[r2SCAN+rVV10] AsH3 on bare θ-phase TaN(0001) terminating in Ta, coverage 1.12 per nm², reacted: split into AsH (on Ta) and 2 × H (on Ta), 2 As-H bonds opened (remark: the surface is metastable, as it has a lower form): net Bader charge of the original adsorbate species = -1.98 e, ΔΦ_ads = -0.15 eV